Computed values

Q: What does HSE06 give for interstitial Mn in BN [F-43m] (remark: a lower state may be missing; less sure for a partly filled d or f shell; the host's gap may be too narrow; this method missed its lab check)?
A: The double donor level (+1/+2) above E<sub>v</sub> is 0.88 eV and the double donor level (+1/+2) below E<sub>c</sub> is 4.91 eV.

Task: estimate the HSE06 result for Si replacing O (SiO) in orthorhombic ordered Mg<sub>0.5</sub>Zn<sub>0.5</sub>O [Pmc2<sub>1</sub>] (ordered alloy, lattice site 2a, coordination shell Mg ×2, Zn ×2 at avg. 1.98 Å) (remark: the host's gap may be too narrow).
Answer: transition level (+3/+4) above E<sub>v</sub> 2.46 eV, transition level (+3/+4) below E<sub>c</sub> 1.40 eV, triple donor level (+2/+3) above E<sub>v</sub> 2.93 eV and triple donor level (+2/+3) below E<sub>c</sub> 0.93 eV

Q: What does HSE06 give for O replacing Sb (OSb) in cubic ordered AlSb<sub>0.75</sub>As<sub>0.25</sub> [P-43m] (ordered phase of the alloy) (remark: spin-orbit coupling matters here, and is left out; this method missed its lab check)?
A: The transition level (−1/+1) above E<sub>v</sub> is 0.60 eV and the transition level (−1/+1) below E<sub>c</sub> is 0.83 eV.

Task: estimate the HSE06 result for the O–Sn complex (OP–SnIn) in zinc-blende InP [F-43m] (minimum-energy configuration at every charge state) (remark: the pair may not be bound).
Answer: transition level (0/+2) above E<sub>v</sub> 0.48 eV, shift per unit pressure of the (+2/0) defect level measured from the valence band edge, E<sub>T</sub> − E<sub>V</sub> -28 meV/GPa and linear pressure coefficient of E<sub>CBM</sub> − ε(+2/0) 116 meV/GPa

Q: What does DD-r2SCAN give for the Fe–H complex (Fe<sub>Ga</sub>–H<sub>i</sub>) in monoclinic Ga<sub>2</sub>O<sub>3</sub> (minimum-energy configuration at every charge state) (remark: the pair may not be bound; not checked against measurements)?
A: The double donor level (+1/+2) above E<sub>v</sub> is 0.61 eV, the shift per unit pressure of the (+2/+1) defect level measured from the valence band edge, E<sub>T</sub> − E<sub>V</sub> is 12 meV/GPa and the linear pressure coefficient of E<sub>CBM</sub> − ε(+2/+1) is 32 meV/GPa.

Task: estimate the G0W0@r2SCAN + r2SCAN relaxation energies result for interstitial Ag in rutile MgF2 [P42/mnm] (remark: a lower state may be missing; less sure for a partly filled d or f shell; the host's gap may be too narrow; the guest may have taken a host atom's site; not converged with the cell's size; not checked against measurements).
Answer: transition level (−1/+1) above E<sub>v</sub> 9.29 eV

Q: What does HSE06 give for an interstitial C atom (C<sub>i</sub>) in rhombohedral LaAlO<sub>3</sub> [R-3c] (remark: r2SCAN misplaces the host's 4f levels; a lower state may be missing; the host's gap may be too narrow; this method missed its lab check)?
A: The transition level (+2/+4) above E<sub>v</sub> is 2.61 eV, the transition level (+2/+4) below E<sub>c</sub> is 2.87 eV, the transition level (0/+2) above E<sub>v</sub> is 3.17 eV, the transition level (0/+2) below E<sub>c</sub> is 2.31 eV, the acceptor level (−1/0) above E<sub>v</sub> is 3.66 eV and the acceptor level (−1/0) below E<sub>c</sub> is 1.82 eV.

Task: estimate the HSE06 on r2SCAN geometries result for Ge_i in amorphous AlN (lowest-energy site per supercell, averaged over supercells) (remark: not checked against measurements; a learned potential made the glass; a charge between them is left out, as it didn't stay on the guest).
Answer: transition level (+2/+4) above E<sub>v</sub> 0.64 eV

Q: What does r²SCAN give for a Si vacancy (VSi) in zircon-type ZrSiO<sub>4</sub> (N↑ − N↓ equivalent to 1 μB at q = -3 and 0 μB at q = -4) (remark: one charge is never the lowest (negative U); this method missed its lab check)?
A: The transition level (−4/−3) above E<sub>v</sub> is 1.98 eV and the transition level (−4/−3) below E<sub>c</sub> is 3.25 eV.

Task: estimate the r²SCAN result for the As–H complex (As<sub>C</sub>–H<sub>i</sub>) in cubic diamond (C) (μ<sub>tot</sub>(q = +1) = 1 μB, μ<sub>tot</sub>(q = 0) = 0 μB, q = +1 in a metastable atomic configuration) (remark: the pair isn't bound at some charges; this method missed its lab check).
Answer: donor level (0/+1) above E<sub>v</sub> 1.49 eV and donor level (0/+1) below E<sub>c</sub> 2.87 eV

Task: estimate the HSE06 result for I replacing P (IP) in cubic ordered Ga<sub>0.25</sub>Al<sub>0.75</sub>P [P-43m] (ordered phase of the alloy).
Answer: transition level (0/+2) above E<sub>v</sub> 1.82 eV and transition level (0/+2) below E<sub>c</sub> 0.48 eV

Q: What does rev-vdW-DF2 give for an adatom of F on free-standing monolayer SnSe (puckered) (remark: a carrier spreads over the cell; one charge is never the lowest in HSE06 (negative U); its spin or shape changed in this method; such values missed their lab check)?
A: The donor level (0/+1) above E<sub>v</sub> is -0.02 eV, the donor level (0/+1) below E<sub>c</sub> is 1.03 eV, the vacuum-aligned ε(+1/0) is -4.55 eV, the acceptor level (−1/0) above E<sub>v</sub> is 0.22 eV, the acceptor level (−1/0) below E<sub>c</sub> is 0.79 eV and the vacuum-aligned ε(0/-1) is -4.31 eV.

Q: What does r²SCAN give for the P–P complex (PSi–PSi) in β-Si<sub>3</sub>N<sub>4</sub> (N↑ − N↓ equivalent to 1 μB at q = -1 and 0 μB at q = -2) (remark: it has rearranged away from the named sites; one charge is never the lowest (negative U); this method missed its lab check)?
A: The double acceptor level (−2/−1) above E<sub>v</sub> is 3.68 eV and the double acceptor level (−2/−1) below E<sub>c</sub> is 1.31 eV.

Task: estimate the DD-r2SCAN result for F on N's site next to Mn on Ga's site in wurtzite GaN [P63mc] (net spin 4 μB at charge +2 and 5 μB at charge +1).
Answer: double donor level (+1/+2) above E<sub>v</sub> 0.86 eV and double donor level (+1/+2) below E<sub>c</sub> 2.83 eV

Q: What does G0W0@r2SCAN + r2SCAN relaxation energies give for C on Se's site in Zn4SeS3 [P-43m] (an ordered alloy) (remark: the host's gap may be too narrow; not converged with the cell's size; not checked against measurements)?
A: The double acceptor level (−2/−1) above E<sub>v</sub> is 1.94 eV.

Task: estimate the DD-RSH-CAM result for Si replacing O (SiO) in MgAl<sub>2</sub>O<sub>4</sub> spinel (remark: the host's gap may be too wide).
Answer: donor level (0/+1) above E<sub>v</sub> 5.83 eV, donor level (0/+1) below E<sub>c</sub> 3.40 eV, acceptor level (−1/0) above E<sub>v</sub> 6.79 eV, acceptor level (−1/0) below E<sub>c</sub> 2.44 eV, double acceptor level (−2/−1) above E<sub>v</sub> 7.28 eV and double acceptor level (−2/−1) below E<sub>c</sub> 1.96 eV